DFT results

According to PET-MAD-S 1.6 (machine-learned potential), rhombohedral ordered PbGe0.5Sn0.5 (R-3m, no. 166) has an E_f of 0.17 eV per atom.
At the PET-OMat-S (machine-learned potential) level, cubic Pd2AlSn3 (Pn-3m, no. 224) shows an E_f of -0.40 eV per atom.
At the MACE-MPA-0 (machine-learned potential) level, KVI3 (P63/mmc) (remark: not the ground state) shows an E_f of -0.98 eV per atom.
At the DFT (PBEsol) level, cubic Mn3Ga (Fm-3m, no. 225) (remark: not the ground state) shows an E_f of -0.01 eV per atom.
According to hybrid DFT (HSE06), tetragonal AgSc2AsSe2 (I-4m2, no. 119) has an E_f of -1.15 eV per atom.
At the WC level, monoclinic ScAsSe3 (P2_1/m, no. 11) shows an E_f of -0.90 eV per atom.
At the DFT (PBEsol) level, Sr2SbBr (P4/mmm) shows an E_f of -1.50 eV per atom.
At the DFT (PBEsol) level, tetragonal InGa3P2Sb2 (P-4m2, no. 115) shows an E_f of -0.17 eV per atom.
According to hybrid DFT (HSE06), orthorhombic Y3SbS2 (Immm, no. 71) has an E_f of -1.88 eV per atom.
According to PET-OMAD-S (machine-learned potential), Cs2Na2HfSe3S (P1) has an E_f of -1.27 eV per atom.
At the DFT (r2SCAN) level, monoclinic Pd2P4SO11 (P2, no. 3) shows an E_f of -1.68 eV per atom.
According to rSCAN, tetragonal RuAg (P4/mmm, no. 123) (remark: doubtful: it includes the strain energy of another functional's geometry) has an E_f of 0.67 eV per atom.